formula, system, method, result
the reactant complex of the gas-phase insertion BCl3 + GeH2 → BCl2GeH2Cl, singlet, ωB97X-D3(BJ), distance between the B and Cl atoms whose bond is broken in the reaction 1.94 Å; B-Cl Mayer bond order (bond broken by the reaction) 0.84; B-Ge internuclear distance for the bond formed in going from reactants to products 2.56 Å; B-Ge Mayer bond order (bond formed by the reaction) 0.19; Ge-Cl internuclear distance for the bond formed in going from reactants to products 2.38 Å; Ge-Cl Mayer bond order (bond formed by the reaction) 0.56
gas-phase InCl₃ + BBr₃ ligand-exchange product complex before dissociation into InBrCl₂ and BBr₂Cl, singlet spin state, ωB97X-D3(BJ), B-Cl internuclear distance for the bond formed in going from reactants to products 1.71 Å; B-Cl Mayer bond order (bond formed by the reaction) 1.42